Computed values

Compound, System, Functional, In-F Wiberg bond order (forming bond)
"first transition state in the aqueous cleavage of the In-O bond of In(OH)2(H2O)-OZn(OH)(H2O)2 (a cluster model of an oxide of In, Ga, Zn or Sn, such as IGZO or ITO) by F⁻", "3 further explicit waters, etchant at 1 mol/L, a path on which the metal first binds the new group; at this point: In-F forms", ωB97M-V/SMD//B3LYP-D4, 0.11